First-principles data

Crystal  Space group  System  Method  Remark  Result
Ni₂BaSi₂  Cmcm, no. 63  r2SCAN structure, axes b < a < c  r2SCAN with spin–orbit coupling + Boltzmann transport with a constant mean free path  the same calculation in r2SCAN missed its lab check; the mean Hall coefficient's sign depends on the scattering that is assumed  ordinary weak-field Hall coefficient at 295 K (negative if electron-like) (field along a) -0.085 ×10⁻¹⁰ m³/C; ordinary weak-field Hall coefficient at 295 K (negative if electron-like) (field along b) 5.40 ×10⁻¹⁰ m³/C; ordinary weak-field Hall coefficient at 295 K (negative if electron-like) (field along c) -6.25 ×10⁻¹⁰ m³/C; ordinary weak-field Hall coefficient at 295 K (negative if electron-like) (averaged over directions) -0.309 ×10⁻¹⁰ m³/C
Ir₃ScSi₇  R3̄c, no. 167  r2SCAN structure  LAK + Boltzmann transport with a constant mean free path  the same calculation in r2SCAN missed its lab check; its Fermi surface is small, so slight doping could change this greatly; the mean Hall coefficient's sign depends on the scattering that is assumed  ordinary weak-field Hall coefficient at 295 K (negative if electron-like) (field along a) -43.0 ×10⁻¹⁰ m³/C; ordinary weak-field Hall coefficient at 295 K (negative if electron-like) (field along c) -282 ×10⁻¹⁰ m³/C; ordinary weak-field Hall coefficient at 295 K (negative if electron-like) (averaged over directions) -123 ×10⁻¹⁰ m³/C
AuLaSb₂  P4/nmm, no. 129  r2SCAN structure  HSE06 + Boltzmann transport with a constant relaxation time  the same calculation in r2SCAN missed its lab check on Hall coefficients for a constant mean free path; without dispersion, so weakly bound layers or chains may lie too far apart; the mean Hall coefficient's sign depends on the scattering that is assumed; so anisotropic that a polycrystal's value can lie far from the mean  ordinary weak-field Hall coefficient at 295 K (negative if electron-like) (field along a) -12.4 ×10⁻¹⁰ m³/C; ordinary weak-field Hall coefficient at 295 K (negative if electron-like) (field along c) 0.873 ×10⁻¹⁰ m³/C; ordinary weak-field Hall coefficient at 295 K (negative if electron-like) (averaged over directions) -7.98 ×10⁻¹⁰ m³/C
Hf₅Ge₃  P6₃/mcm, no. 193  r2SCAN structure  r2SCAN + Boltzmann transport with a constant mean free path  this method missed its lab check; the bands' parts of the mean Hall coefficient nearly cancel, so unequal scattering could change even its sign  ordinary weak-field Hall coefficient at 295 K (negative if electron-like) (field along a) -2.03 ×10⁻¹⁰ m³/C; ordinary weak-field Hall coefficient at 295 K (negative if electron-like) (field along c) 5.57 ×10⁻¹⁰ m³/C; ordinary weak-field Hall coefficient at 295 K (negative if electron-like) (averaged over directions) 0.504 ×10⁻¹⁰ m³/C
B2 GaIr  -  r2SCAN structure  PBEsol + Boltzmann transport with a constant relaxation time  the same calculation in r2SCAN missed its lab check on Hall coefficients for a constant mean free path; the mean Hall coefficient's sign depends on the scattering that is assumed  ordinary weak-field Hall coefficient at 295 K (negative if electron-like) 0.801 ×10⁻¹⁰ m³/C
tetraberyllium boride  P4/nmm, no. 129  r2SCAN structure  HSE06 + Boltzmann transport with a constant relaxation time  the same calculation in r2SCAN missed its lab check on Hall coefficients for a constant mean free path; so anisotropic that a polycrystal's value can lie far from the mean  ordinary weak-field Hall coefficient at 295 K (negative if electron-like) (field along a) 0.542 ×10⁻¹⁰ m³/C; ordinary weak-field Hall coefficient at 295 K (negative if electron-like) (field along c) -1.04 ×10⁻¹⁰ m³/C; ordinary weak-field Hall coefficient at 295 K (negative if electron-like) (averaged over directions) 0.014 ×10⁻¹⁰ m³/C
Bi₃PbIn₄  I4/mcm, no. 140  r2SCAN structure  r2SCAN + Boltzmann transport with a constant relaxation time  this method missed its lab check on Hall coefficients for a constant mean free path; without dispersion, so weakly bound layers or chains may lie too far apart; so anisotropic that a polycrystal's value can lie far from the mean  ordinary weak-field Hall coefficient at 295 K (negative if electron-like) (field along a) 12.1 ×10⁻¹⁰ m³/C; ordinary weak-field Hall coefficient at 295 K (negative if electron-like) (field along c) 6.02 ×10⁻¹⁰ m³/C; ordinary weak-field Hall coefficient at 295 K (negative if electron-like) (averaged over directions) 10.1 ×10⁻¹⁰ m³/C
InPtSc  P6̄2m, no. 189  r2SCAN structure  PBEsol + Boltzmann transport with a constant relaxation time  the same calculation in r2SCAN missed its lab check on Hall coefficients for a constant mean free path; so anisotropic that a polycrystal's value can lie far from the mean  ordinary weak-field Hall coefficient at 295 K (negative if electron-like) (field along a) 1.76 ×10⁻¹⁰ m³/C; ordinary weak-field Hall coefficient at 295 K (negative if electron-like) (field along c) 15.5 ×10⁻¹⁰ m³/C; ordinary weak-field Hall coefficient at 295 K (negative if electron-like) (averaged over directions) 6.33 ×10⁻¹⁰ m³/C
diruthenium phosphide  Pnma, no. 62  r2SCAN structure, axes b < a < c  r2SCAN with spin–orbit coupling + Boltzmann transport with a constant mean free path  the same calculation in r2SCAN missed its lab check; a component's sign depends on the scattering that is assumed  ordinary weak-field Hall coefficient at 295 K (negative if electron-like) (field along a) 1.98 ×10⁻¹⁰ m³/C; ordinary weak-field Hall coefficient at 295 K (negative if electron-like) (field along b) -6.53 ×10⁻¹⁰ m³/C; ordinary weak-field Hall coefficient at 295 K (negative if electron-like) (field along c) -0.970 ×10⁻¹⁰ m³/C; ordinary weak-field Hall coefficient at 295 K (negative if electron-like) (averaged over directions) -1.84 ×10⁻¹⁰ m³/C
In₃Lu₅  P6₃/mcm, no. 193  r2SCAN structure  r2SCAN with spin–orbit coupling + Boltzmann transport with a constant relaxation time  the same calculation in r2SCAN missed its lab check on Hall coefficients for a constant mean free path; a lower, magnetic state may exist; a component's sign depends on the scattering that is assumed  ordinary weak-field Hall coefficient at 295 K (negative if electron-like) (field along a) -2.51 ×10⁻¹⁰ m³/C; ordinary weak-field Hall coefficient at 295 K (negative if electron-like) (field along c) -4.09 ×10⁻¹⁰ m³/C; ordinary weak-field Hall coefficient at 295 K (negative if electron-like) (averaged over directions) -3.04 ×10⁻¹⁰ m³/C
PdBa  Cmcm, no. 63  axes a < c < b  RPBE + Boltzmann transport with electron-phonon scattering  the same calculation in r2SCAN missed its lab check on Hall coefficients for a constant mean free path; so anisotropic that a polycrystal's value can lie far from the mean; may not be converged; the functionals disagree on the Hall coefficient's sign  ordinary weak-field Hall coefficient at 295 K (negative if electron-like) (field along a) 56.1 ×10⁻¹⁰ m³/C; ordinary weak-field Hall coefficient at 295 K (negative if electron-like) (field along b) -128 ×10⁻¹⁰ m³/C; ordinary weak-field Hall coefficient at 295 K (negative if electron-like) (field along c) -269 ×10⁻¹⁰ m³/C; ordinary weak-field Hall coefficient at 295 K (negative if electron-like) (averaged over directions) -114 ×10⁻¹⁰ m³/C; phonon-limited Hall mobility at 295 K (from the means over directions) 270 cm²/(V s)
B82-AlZr₂  P6₃/mmc, no. 194  r2SCAN structure  HSE06 + Boltzmann transport with a constant mean free path  the same calculation in r2SCAN missed its lab check; a component's sign depends on the scattering that is assumed  ordinary weak-field Hall coefficient at 295 K (negative if electron-like) (field along a) 0.347 ×10⁻¹⁰ m³/C; ordinary weak-field Hall coefficient at 295 K (negative if electron-like) (field along c) 3.69 ×10⁻¹⁰ m³/C; ordinary weak-field Hall coefficient at 295 K (negative if electron-like) (averaged over directions) 1.46 ×10⁻¹⁰ m³/C
elemental sodium  P6₃/mmc, no. 194  r2SCAN structure  LAK + Boltzmann transport with a constant relaxation time  the same calculation in r2SCAN missed its lab check on Hall coefficients for a constant mean free path  ordinary weak-field Hall coefficient at 295 K (negative if electron-like) (field along a) -2.35 ×10⁻¹⁰ m³/C; ordinary weak-field Hall coefficient at 295 K (negative if electron-like) (field along c) -2.36 ×10⁻¹⁰ m³/C; ordinary weak-field Hall coefficient at 295 K (negative if electron-like) (averaged over directions) -2.35 ×10⁻¹⁰ m³/C
AlNaSi  P4/nmm, no. 129  r2SCAN structure  HSE06 + Boltzmann transport with a constant relaxation time  the same calculation in r2SCAN missed its lab check on Hall coefficients for a constant mean free path; a component's sign depends on the scattering that is assumed; so anisotropic that a polycrystal's value can lie far from the mean  ordinary weak-field Hall coefficient at 295 K (negative if electron-like) (field along a) 124 ×10⁻¹⁰ m³/C; ordinary weak-field Hall coefficient at 295 K (negative if electron-like) (field along c) -70.0 ×10⁻¹⁰ m³/C; ordinary weak-field Hall coefficient at 295 K (negative if electron-like) (averaged over directions) 59.4 ×10⁻¹⁰ m³/C
ScNi4Sn  F-43m  r2SCAN structure  LAK + Boltzmann transport with a constant mean free path  the same calculation in r2SCAN missed its lab check  ordinary weak-field Hall coefficient at 295 K (negative if electron-like) 1.68 ×10⁻¹⁰ m³/C
NiYB₄  I4/mmm, no. 139  r2SCAN structure  LAK + Boltzmann transport with a constant mean free path  the same calculation in r2SCAN missed its lab check; a component's sign depends on the scattering that is assumed  ordinary weak-field Hall coefficient at 295 K (negative if electron-like) (field along a) -1.66 ×10⁻¹⁰ m³/C; ordinary weak-field Hall coefficient at 295 K (negative if electron-like) (field along c) -10.1 ×10⁻¹⁰ m³/C; ordinary weak-field Hall coefficient at 295 K (negative if electron-like) (averaged over directions) -4.48 ×10⁻¹⁰ m³/C